| compound | space group | functional | result | measured |
|---|---|---|---|---|
| Mg2PtSi | P6_3/mmc, no. 194 | r2SCAN | density 6.69 g/cm³; states at Fermi level 0.22 per eV per atom | - |
| K3Au3Sb2 | R-3m, no. 166 | r2SCAN+rVV10 | density 6.71 g/cm³; cohesive energy 2.98 eV/atom | - |
| cubic AlN | F-43m, no. 216 | r2SCAN+rVV10 | density 3.27 g/cm³; energy above competing phases 24 meV/atom; cohesive energy 5.92 eV/atom | AlN (hexagonal, P63mc): density = 3.26 g/cm³ (theoretical); AlN (wurtzite, P63mc): cohesive energy = 5.81 eV per atom |
| LaNbO4 | P2_1, no. 4 | r2SCAN | density 5.96 g/cm³; energy above competing phases 31 meV/atom; cohesive energy 7.01 eV/atom | LaNbO4 (monoclinic, C2/c): density = 5.906 g/cm³ (powder, X-ray density, XRD unit cell) |
| Ti2NH | R-3m | r2SCAN | density 4.88 g/cm³; energy above competing phases 65 meV/atom; states at Fermi level 0.36 per eV per atom | - |
| Al4Sb2O9 | P321, no. 150 | r2SCAN | density 4.33 g/cm³; energy above competing phases 13 meV/atom; cohesive energy 5.68 eV/atom | - |
| Bi2ZnPdO6 | P21/c | r2SCAN | density 9.12 g/cm³; cohesive energy 3.83 eV/atom | - |
| Cs3Ca2I7 | I4/mmm, no. 139 | r2SCAN+rVV10 | density 3.95 g/cm³; energy above competing phases 25 meV/atom; cohesive energy 3.24 eV/atom | - |
| Li6Cd5 | Ibam, no. 72 | PBEsol | density 4.99 g/cm³; states at Fermi level 0.32 per eV per atom | - |
| 2H-MoTe2 | P63/mmc | optB86b-vdW | density 7.67 g/cm³; energy above competing phases -78 meV/atom | density = 7.8 g/cm³ (2H (α)) |
| Dy3Pt4Ga4 | Immm, no. 71 | r2SCAN | density 12.54 g/cm³; energy above competing phases 88 meV/atom; states at Fermi level 0.51 per eV per atom | - |
| PbCO3 | R3m, no. 160 | r2SCAN+rVV10 | density 6.95 g/cm³; energy above competing phases 11 meV/atom; cohesive energy 5.39 eV/atom | PbCO3 (Pnma): cohesive energy = 2358.3 kJ/mol (298 K); PbCO3 (cerussite, Pnma): density = 6.582 g/cm³ (X-ray density) |
| VAlB4 | Pmmm, no. 47 | r2SCAN | density 4.15 g/cm³; cohesive energy 5.89 eV/atom; states at Fermi level 0.196 per eV per atom | - |
| CaAuBi | P6_3mc, no. 186 | r2SCAN+rVV10 | density 9.62 g/cm³; energy above competing phases 38 meV/atom; cohesive energy 3.61 eV/atom; states at Fermi level 0.05 per eV per atom | - |
| KNaTiO3 | C2/c | r2SCAN+rVV10 | density 3.12 g/cm³; energy above competing phases -14 meV/atom; cohesive energy 5.30 eV/atom | - |
| Ge3Sb2Te5I2 | P-3m1 | r2SCAN+D4 | density 5.88 g/cm³ | - |